Simulation summary

aqueous-phase reaction of SiH(OH)2–OSiH3 (HSQ cluster model) with HF plus H3O⁺ that breaks the Si–O bond, 3 additional explicit water molecules, 1 M preassociated etchant, alternative associative pathway, not the lowest path found by LC-ωPBE-D3(BJ)/SMD//B3LYP-D4 (remark: this method missed its lab check) → largest free energy barrier at 25 °C measured from the reactants or any preceding minimum 66.7 kJ/mol
Si-N cleavage reaction in the SiN_x wet etch by aqueous HF (model cluster Si(NH2)2(OH)-NH2), extra explicit waters: 3, etchant: 1 M, mechanism: associative, path: alternative to the lowest found by ωB97M-V/C-PCM//B3LYP-D4 (remark: this method missed its lab check; ωB97M-V's Si-N barriers are far below those from measured etch rates) → largest free energy barrier at 25 °C measured from the reactants or any preceding minimum 26.4 kJ/mol
rupture of the silicon–carbon bond of the low-k organosilicate model compound Si(OH)2F-CH3 by the HF2⁻ anion in an aqueous medium, extra explicit waters: 3, etchant: 1 M, mechanism: associative, path: alternative to the lowest found by LC-ωPBE-D3(BJ)/SMD//B3LYP-D4 (remark: this method missed its lab check) → largest free energy barrier at 25 °C measured from the reactants or any preceding minimum 150.4 kJ/mol
aqueous cleavage of the Si-O bond of SiF3-OAs(OH)2 (a cluster model of arsenic-doped oxide) by water (helped by H3PO4), associative pathway, 3 additional explicit waters, etchant concentration 1 mol/L by ωB97M-V/SMD//B3LYP-D4 (remark: this method missed its lab check) → largest free energy barrier at 25 °C measured from the reactants or any preceding minimum 40.0 kJ/mol, per-bond log10 TST rate (rate in s⁻¹) for 1 M etchant at T = 25 °C 5.8, Eyring log(k2/M⁻¹ s⁻¹) per bond at 25 °C and infinite dilution 5.8